DFT results

trigonal NaCaTmBr$_6$ (space group #163) by r2SCAN+rVV10 -> energy separation ΔE to the next valence band 0.05 eV
orthorhombic CuInTeS (space group #24) by r2SCAN+rVV10 shifted to the HSE06 gap -> RI (long-wavelength limit) 3.10, electronic part of the relative permittivity (ε$_{el}$) 9.63, real part of the complex refractive index at 589 nm 3.49, long-wavelength birefringence 0.099, double refraction for 589 nm light 0.245, direct absorption edge (α = 1 μm⁻¹) 0.86 eV
trigonal CoTiRuO$_6$ (space group #163) by r2SCAN+U -> enthalpy of formation -1.79 eV/atom
cubic Cu$_3$Ir$_4$O$_{12}$ (space group #204) by r2SCAN+U -> copper site moment 0.63 μ_B, iridium site moment 0.57 μ_B, oxygen site moment 0.25 μ_B
monoclinic Mg$_2$ZrTiN$_4$ (space group #10) by r²SCAN -> hole effective mass m$_h$* at 3° from [001] 0.37 mₑ, b-axis hole effective mass 0.56 mₑ, valence-band hole effective mass at an angle of 3° to the reciprocal axis a* 1.9 mₑ
orthorhombic Sr$_2$Rh$_3$Sn$_4$ (space group #69) by r²SCAN -> real part ε$_1$ of the complex permittivity for 633 nm light -0.25, dielectric loss factor ε″ at 633 nm wavelength 22
triclinic C$_6$H$_{18}$Cl$_2$N$_2$O$_2$ (space group #2) by r2SCAN+rVV10 -> mean net atomic charge of C from Bader analysis 0.34 e, mean net atomic charge of H from Bader analysis 0.23 e, mean net atomic charge of O from Bader analysis -1.19 e, mean net atomic charge of N from Bader analysis -1.12 e, mean net atomic charge of Cl from Bader analysis -0.77 e
triclinic InSe$_3$ (space group #1) by r2SCAN+rVV10 -> K$_0$ 22 GPa
Sc4HfSb5 (space group Immm) by r2SCAN+rVV10 -> product of resistivity and electron mean free path along the least favourable axis 46.7 ×10⁻¹⁶ Ω m²
orthorhombic Mg$_6$BiSb (space group #38) by r2SCAN+rVV10 -> enthalpy of formation -0.09 eV/atom
trigonal Mg$_3$Nb$_6$O$_{11}$ (space group #164) by HSE -> computed smallest valence-to-conduction band separation at the same k-point 1.69 eV, computed band gap with SOC 1.20 eV
BaSr5Mg6 (space group Cmmm) by r²SCAN -> real part ε$_1$ of the complex permittivity for 633 nm light -3.1, dielectric loss factor ε″ at 633 nm wavelength 12
CrPt4CuGa2 (space group P4/mmm) by r²SCAN -> product of resistivity and electron mean free path along the least favourable axis 18.0 ×10⁻¹⁶ Ω m²
tetragonal CuGaAl$_2$ (space group #123) by r²SCAN -> Al 3p electron count per atom (filled states) 2.2, E$_F$-referenced center of mass of the occupied Al 3p partial DOS -4.48 eV
rhombohedral LiLuSe$_2$ (space group #166) by r²SCAN -> modulus of the lutetium nuclear quadrupole coupling e²Qq/h 26.6 MHz, highest-frequency Lu NQR line 5.69 MHz, selenium electric field gradient (V$_{zz}$) -0.35 ×10²¹ V/m², EFG asymmetry parameter η at the Se site 0.00
trigonal RbCaInBr$_6$ (space group #163) by r2SCAN+rVV10 shifted to the HSE06 gap -> ordinary refractive index at 589 nm 1.81, refractive index n in the crystallographic c direction at λ = 589 nm 1.79